1. cubic RhRuZrMg(1 1 0) slab (No. 216), 8.9 Å film: SevenNet-0 (machine-learned potential) surface energy 1.6 J m⁻²
2. rhombohedral ScKSe2(11-20) slab (No. 160), 9.8 Å film: PET-MAD-S 1.6 (machine-learned potential) surface energy 0.6 J m⁻²
3. orthorhombic BaSrCdPBi(1 1 0) slab (No. 36), 13.3 Å film: PBEsol+D3 (remark: doubtful: it includes the strain energy of another functional's geometry) surface energy 0.8 J m⁻²
4. tetragonal In2CuAsS2(1 0 0) slab (No. 119), 8.1 Å film: GGA-PBEsol surface energy 0.5 J m⁻²
5. inverse Heusler GaCoMn2(1 1 0) slab (No. 216), 4.0 Å film: PET-OMat-S (machine-learned potential) surface energy 1.8 J m⁻²
6. CuMnBiSe3 (P21/m), (010) surface, 7.9 Å film: r²SCAN (remark: not the ground state) surface energy 0.2 J m⁻²
7. tetragonal TiHf2Si2(1 0 0) slab (No. 127), 10.1 Å film: SevenNet-0 (machine-learned potential) surface energy 2.4 J m⁻²
8. Mg3RhPt2 (P-3m1), (10-10) surface, 11.4 Å film: optPBE-vdW (remark: doubtful: it includes the strain energy of another functional's geometry) surface energy 1.8 J m⁻²
9. hexagonal AlPt2Y(10-10) slab (No. 194), 11.2 Å film: PET-OMAD-S (machine-learned potential) surface energy 1.9 J m⁻²
10. triclinic Ni2Ti13(1 1 0) slab (No. 2), 8.3 Å film: GGA-PBEsol surface energy 2.2 J m⁻²
11. BeCu2I4 (I-42m), (101) surface, 21.0 Å film: SevenNet-0 (machine-learned potential) surface energy 0.1 J m⁻²
12. orthorhombic WNbTaSi6(1 0 0) slab (No. 42), 9.2 Å film: PET-OMat-S (machine-learned potential) surface energy 1.9 J m⁻²
13. tetragonal InAgZr2(1 1 0) slab (No. 123), 8.8 Å film: PET-MAD-S 1.6 (machine-learned potential) surface energy 1.5 J m⁻²
14. orthorhombic Ga2InAs2Sb(1 0 0) slab (No. 44), 4.2 Å film: DFT-LDA (remark: doubtful: it includes the strain energy of another functional's geometry) surface energy 0.6 J m⁻²
15. tetragonal Hg2CuBS4(1 0 0) slab (No. 82), 5.4 Å film: GGA-PBEsol surface energy 0.6 J m⁻²
16. monoclinic Zn9CaSr2(1 0 0) slab (No. 12), 4.5 Å film: GGA-PBEsol surface energy 0.8 J m⁻²